r2SCAN meta-GGA predicts that H(i) in C in Fd-3m has a closest hydrogen–carbon distance, charge state +1 of 1.15 Å.